1. wurtzite InSb (space group P63mc): r2SCAN+rVV10 average Bader volume per In atom 27.5 Å^3, average Bader volume per Sb atom 41.8 Å^3
2. Cu₅In₂S₇ (copper indium sulfide) (space group C2, no. 5): DFT-r2SCAN average Bader volume per Cu atom 13.3 Å^3, average Bader volume per In atom 18.4 Å^3, average Bader volume per S atom 24.1 Å^3
3. Fe-Au compound FeAu₅ (space group C2/m, no. 12): DFT-r2SCAN average Bader volume per Fe atom 11.2 Å^3, average Bader volume per Au atom 18.1 Å^3
4. CLuNa₂O₇P (space group P2₁/m, no. 11): DFT-r2SCAN average Bader volume per Na atom 8.9 Å^3, average Bader volume per Lu atom 12.1 Å^3, average Bader volume per C atom 3.5 Å^3, average Bader volume per P atom 2.8 Å^3, average Bader volume per O atom 17.0 Å^3
5. orthorhombic Mo₉Se₁₁: DFT-r2SCAN average Bader volume per Mo atom 14.3 Å^3, average Bader volume per Se atom 28.9 Å^3
6. Y4Hf3O12 (space group P-1): DFT-r2SCAN average Bader volume per Y atom 12.2 Å^3, average Bader volume per Hf atom 10.3 Å^3, average Bader volume per O atom 14.0 Å^3
7. CsLiNbCl₆ (cesium lithium niobium chloride) (space group P-31c, no. 163): r2SCAN+rVV10 average Bader volume per Cs atom 38.8 Å^3, average Bader volume per Li atom 3.5 Å^3, average Bader volume per Nb atom 12.1 Å^3, average Bader volume per Cl atom 32.2 Å^3
8. magnesium orthotellurate (space group R-3, no. 148): DFT-r2SCAN average Bader volume per Mg atom 4.9 Å^3, average Bader volume per Te atom 8.2 Å^3, average Bader volume per O atom 14.6 Å^3
9. BiCu(PO4)2 (space group P21/m): r2SCAN+U average Bader volume per Bi atom 16.0 Å^3, average Bader volume per Cu atom 10.7 Å^3, average Bader volume per P atom 2.8 Å^3, average Bader volume per O atom 15.2 Å^3
10. Sc-Hf-Zr compound ScHf₂Zr₅ (space group I4/mmm, no. 139): DFT-r2SCAN average Bader volume per Sc atom 13.4 Å^3, average Bader volume per Hf atom 28.2 Å^3, average Bader volume per Zr atom 23.0 Å^3
11. Ag₂Co₂US₆ (silver cobalt uranium sulfide) (space group C2/m, no. 12): DFT-r2SCAN average Bader volume per Ag atom 18.3 Å^3, average Bader volume per Co atom 9.5 Å^3, average Bader volume per U atom 17.9 Å^3, average Bader volume per S atom 21.1 Å^3
12. Ti-Pd-Sn compound TiPd₁₂Sn₃ (space group P4/mmm, no. 123): DFT-r2SCAN average Bader volume per Ti atom 9.6 Å^3, average Bader volume per Pd atom 16.2 Å^3, average Bader volume per Sn atom 15.5 Å^3
13. LiCoPtS₄ (lithium cobalt platinum sulfide) (space group Imma, no. 74): DFT-r2SCAN average Bader volume per Li atom 3.6 Å^3, average Bader volume per Co atom 9.2 Å^3, average Bader volume per Pt atom 16.1 Å^3, average Bader volume per S atom 22.8 Å^3
14. C26H36N2O12Zn3 (space group P-1): r2SCAN+rVV10 average Bader volume per N atom 13.8 Å^3, average Bader volume per H atom 6.5 Å^3, average Bader volume per Zn atom 10.1 Å^3, average Bader volume per C atom 8.9 Å^3, average Bader volume per O atom 15.9 Å^3
15. ordered Ta₀.₅Nb₀.₅Ir (space group P4/mmm, no. 123): DFT-r2SCAN average Bader volume per Ta atom 12.7 Å^3, average Bader volume per Nb atom 12.8 Å^3, average Bader volume per Ir atom 19.0 Å^3
16. Bi₃Ge₃La₁₀ (space group P-62m, no. 189): DFT-r2SCAN average Bader volume per La atom 28.2 Å^3, average Bader volume per Ge atom 37.0 Å^3, average Bader volume per Bi atom 41.5 Å^3
17. La-Sc compound LaSc (space group P4/mmm, no. 123): DFT-r2SCAN average Bader volume per La atom 32.4 Å^3, average Bader volume per Sc atom 29.2 Å^3
18. Y-Fe-Co-Ni compound Y₃Fe₆Co₂Ni (space group R-3m, no. 166): DFT-r2SCAN average Bader volume per Y atom 15.0 Å^3, average Bader volume per Fe atom 15.6 Å^3, average Bader volume per Co atom 14.9 Å^3, average Bader volume per Ni atom 17.6 Å^3
19. Mg-Zr-Ni compound Mg₂ZrNi (space group P4mm, no. 99): DFT-r2SCAN average Bader volume per Mg atom 12.0 Å^3, average Bader volume per Zr atom 25.5 Å^3, average Bader volume per Ni atom 26.0 Å^3
20. Sr₂Rh₃PdGe₄ (strontium rhodium palladium germanide) (space group P-4m2, no. 115): DFT-r2SCAN average Bader volume per Sr atom 17.4 Å^3, average Bader volume per Rh atom 21.3 Å^3, average Bader volume per Pd atom 20.0 Å^3, average Bader volume per Ge atom 17.8 Å^3
21. Ru₅Al₄Ge (ruthenium aluminum germanide) (space group P4/mmm, no. 123): DFT-r2SCAN average Bader volume per Ru atom 20.3 Å^3, average Bader volume per Al atom 5.0 Å^3, average Bader volume per Ge atom 11.6 Å^3
22. Mg-Mo-Rh compound MgMo₄Rh₅ (space group P4/mmm, no. 123): DFT-r2SCAN average Bader volume per Mg atom 5.3 Å^3, average Bader volume per Mo atom 13.4 Å^3, average Bader volume per Rh atom 17.3 Å^3
23. Ba₂Ge₂Te₅ (space group Pna2₁, no. 33): r2SCAN+rVV10 average Bader volume per Ba atom 28.6 Å^3, average Bader volume per Ge atom 19.9 Å^3, average Bader volume per Te atom 42.4 Å^3
24. Mg-Pt-Au compound MgPt₂Au (space group I4/mmm, no. 139): DFT-r2SCAN average Bader volume per Mg atom 5.2 Å^3, average Bader volume per Pt atom 19.9 Å^3, average Bader volume per Au atom 19.0 Å^3